HSE06 gives Zr3SnSe2Te6 (P2/m, no. 10) (remark: doubtful: it includes the strain energy of another functional's geometry) an E_f of -0.92 eV/atom. r2SCAN+D3(BJ) gives Sb2STe2 (Cm, no. 8) an E_f of -0.15 eV/atom.